DFT results

r²SCAN predicts that the trigonal Nb4Ga2In3Li3O8(0001) surface (space group #147) (remark: on the InGa side of (0001), next to Ga and In) has a barrier to splitting gaseous H2 in r2SCAN of 1.18 eV, an energy of H2's fragments side by side in r2SCAN of 0.99 eV and a transition-state energy for splitting H2 in r2SCAN of 1.18 eV. r²SCAN gives the orthorhombic Ni2GeSe(111) surface (space group #51) (remark: on (111), next to Ni) a barrier to splitting gaseous H2 in r2SCAN of 0.28 eV and a transition-state energy for splitting H2 in r2SCAN of 0.28 eV.